DFT results

scalar-relativistic PBE0 gives an isolated pair of neutral B and Si atoms (lowest electronic state found, relative to the separate atoms) (remark: not checked against measurements) an interaction energy (0.07 Å apart) of 9134.8 eV, an interaction energy (0.1 Å apart) of 5436.3 eV, an interaction energy (0.125 Å apart) of 3821.4 eV, an interaction energy (0.15 Å apart) of 2823.0 eV, an interaction energy (0.2 Å apart) of 1716.7 eV and an interaction energy (0.25 Å apart) of 1146.1 eV.